Calculated properties

compound  system  method  remark  result
amorphous Al2SiO5  reaction Al-O + NH3 → Al-NH2 + H-O of one molecule with one Al-O bond, at one 1.8 Å bond picked as typical, with the attacked Al bonded to 4 O, and the leaving O to 3 Al at angles of 123° and 127° to the bond, at the transition state  r²SCAN+rVV10  a learned potential made the glass; other bonds change too; the attacked bond doesn't fully break  imaginary wavenumber with the rest of the glass held still 650 cm-1; distance from the attacked Al to the leaving O 1.99 Å; distance from the attacked Al to the molecule's N 2.06 Å; distance from the molecule's N to the transferred H 1.49 Å; distance from the leaving O to the transferred H 1.06 Å
borosilicate glass with four B to 15 Si (modelled as Si30B8O72)  reaction B-O + HCl → B-Cl + H-O of one molecule with one B-O bond, at one 1.37 Å bond picked for a low product, with the attacked B bonded to 3 O, and the leaving O to 2 B at an angle of 130° to the bond, at the transition state  r²SCAN+rVV10  the glass is a bond-switching model  imaginary wavenumber with the rest of the glass held still 651 cm-1; distance from the attacked B to the leaving O 1.53 Å; distance from the attacked B to the molecule's Cl 2.31 Å; distance from the molecule's Cl to the transferred H 1.66 Å; distance from the leaving O to the transferred H 1.13 Å
a-ZrSiO4  reaction Zr-O + NH3 → Zr-NH2 + H-O of one molecule with one Zr-O bond, transition state for one 1.98 Å Zr–O bond chosen for a low TS energy, attacked Zr bonded to 6 O, leaving O bonded to 2 Zr with a bond angle of 103°  r²SCAN+rVV10  a learned potential made the glass; other bonds change too; the attacked bond doesn't fully break  imaginary wavenumber with the rest of the glass held still 587 cm-1; distance from the attacked Zr to the leaving O 2.23 Å; distance from the attacked Zr to the molecule's N 2.15 Å; distance from the molecule's N to the transferred H 1.51 Å; distance from the leaving O to the transferred H 1.09 Å
amorphous Zn2SiO4  reaction Zn-O + CH3OH → Zn-OCH3 + H-O of one molecule with one Zn-O bond, at one 2.11 Å bond picked as typical, with the attacked Zn bonded to 4 O, and the leaving O to 1 Si and 3 Zn at angles of 83°, 85° and 125° to the bond, at the transition state  r²SCAN+rVV10  a learned potential made the glass; other bonds change too; a higher saddle may lie on the way  imaginary wavenumber with the rest of the glass held still 143 cm-1; distance from the attacked Zn to the leaving O 2.82 Å; distance from the attacked Zn to the molecule's O 2.05 Å; distance from the molecule's O to the transferred H 1.27 Å; distance from the leaving O to the transferred H 1.13 Å
a-HfSiO4  reaction Si-O + CH3OH → Si-OCH3 + H-O of one molecule with one Si-O bond, at one 1.59 Å bond picked for a low product, with the attacked Si bonded to 4 O, and the leaving O to 1 Si and 1 Hf at an angle of 103° to the bond, at the transition state  r²SCAN+rVV10  a learned potential made the glass; leaves out any barrier to the bond's final parting  imaginary wavenumber with the rest of the glass held still 1010 cm-1; distance from the attacked Si to the leaving O 1.73 Å; distance from the attacked Si to the molecule's O 1.82 Å; distance from the molecule's O to the transferred H 1.18 Å; distance from the leaving O to the transferred H 1.26 Å
amorphous GeSe2  reaction Ge-Se + H2 → Ge-H + H-Se of one molecule with one Ge-Se bond, at one 2.36 Å bond picked as typical, with the attacked Ge bonded to 4 Se, and the leaving Se to 2 Ge at an angle of 102° to the bond, at the transition state  r²SCAN+rVV10  a learned potential made the glass  imaginary wavenumber with the rest of the glass held still 765 cm-1; distance from the attacked Ge to the leaving Se 2.95 Å; distance from the attacked Ge to the molecule's attacking H 1.87 Å; distance from the molecule's attacking H to the transferred H 0.87 Å; distance from the leaving Se to the transferred H 2.01 Å
carbon-doped oxide (SiCOH) with one CH3 for every three Si (amorphous Si30C10O55H30 model)  reaction Si-O + CH3OH → Si-OCH3 + H-O of one molecule with one Si-O bond, transition state for one 1.62 Å Si–O bond chosen for a low TS energy, attacked Si bonded to 4 O, leaving O bonded to 2 Si with a bond angle of 122°  r²SCAN+rVV10  the glass is a bond-switching model; a higher saddle may lie on the way  imaginary wavenumber with the rest of the glass held still 857 cm-1; distance from the attacked Si to the leaving O 1.87 Å; distance from the attacked Si to the molecule's O 1.75 Å; distance from the molecule's O to the transferred H 1.16 Å; distance from the leaving O to the transferred H 1.24 Å
a-InGaZnO4  reaction Zn-O + H2S → Zn-SH + H-O of one molecule with one Zn-O bond, at one 1.92 Å bond picked as typical, with the attacked Zn bonded to 4 O, and the leaving O to 1 Ga, 1 Zn and 1 In at angles of 110° and 113° to the bond, at the transition state  r²SCAN+rVV10  a learned potential made the glass; other bonds change too  imaginary wavenumber with the rest of the glass held still 668 cm-1; distance from the attacked Zn to the leaving O 2.16 Å; distance from the attacked Zn to the molecule's S 2.26 Å; distance from the molecule's S to the transferred H 1.44 Å; distance from the leaving O to the transferred H 1.54 Å